Simulation summary

1. Al5GaN6 [P3m1, No. 156], under uniaxial strain of -2% in the [0001] direction: PBEsol (remark: without LO-TO splitting) highest-frequency Γ mode without LO–TO splitting 869 cm^-1
2. PNbO4 [I41/a]: SevenNet-0 (machine-learned potential) (remark: without LO-TO splitting) highest-frequency Γ mode without LO–TO splitting 866 cm^-1
3. AlHf2Si2 [Immm, No. 71], +1.6% biaxial (010) strain at constant perpendicular cell length: PET-MAD-S 1.6 (machine-learned potential) (remark: without LO-TO splitting) highest-frequency Γ mode without LO–TO splitting 442 cm^-1
4. Li2SiS3 [Cc, No. 9]: PBEsol (remark: without LO-TO splitting) highest-frequency Γ mode without LO–TO splitting 586 cm^-1
5. CaSr2BaO4 [Cmmm, No. 65], -2.4% biaxial (001) strain at constant perpendicular cell length: PBEsol (remark: without LO-TO splitting) highest-frequency Γ mode without LO–TO splitting 450 cm^-1
6. In4P2AsSb [I-42m]: GFN1-xTB (tight binding) (remark: without LO-TO splitting) highest-frequency Γ mode without LO–TO splitting 322 cm^-1
7. SnHfO4 [I-4m2, No. 119]: PBEsol (remark: without LO-TO splitting) highest-frequency Γ mode without LO–TO splitting 709 cm^-1
8. CoSrF6 [R-3m, No. 166]: r2SCAN (remark: without LO-TO splitting) highest-frequency Γ mode without LO–TO splitting 584 cm^-1
9. SnMg2GeSe6 [R3, No. 146]: PBEsol (remark: without LO-TO splitting) highest-frequency Γ mode without LO–TO splitting 257 cm^-1
10. Ge5Si3 [R3m, No. 160]: Tersoff (force field) (remark: without LO-TO splitting) highest-frequency Γ mode without LO–TO splitting 437 cm^-1
11. xenon (Xe) [Pm-3n, No. 223]: SevenNet-l3i5+D3(BJ) (machine-learned potential) (remark: without LO-TO splitting) highest-frequency Γ mode without LO–TO splitting 74 cm^-1
12. ZnHgCd4Te6 [P3m1, No. 156]: Stillinger-Weber (force field) (remark: without LO-TO splitting) highest-frequency Γ mode without LO–TO splitting 259 cm^-1
13. CdAgNaS2 [P3m1, No. 156]: PBEsol (remark: without LO-TO splitting) highest-frequency Γ mode without LO–TO splitting 238 cm^-1
14. InZn2Hf3 [P4/mmm, No. 123], under uniaxial strain of +1% in the [001] direction: PBEsol (remark: without LO-TO splitting) highest-frequency Γ mode without LO–TO splitting 187 cm^-1
15. Al6P5As [P-4m2, No. 115]: GFN1-xTB (tight binding) (remark: without LO-TO splitting) highest-frequency Γ mode without LO–TO splitting 426 cm^-1
16. CaEu4Ba [P4/mmm, No. 123]: PBEsol (remark: without LO-TO splitting) highest-frequency Γ mode without LO–TO splitting 128 cm^-1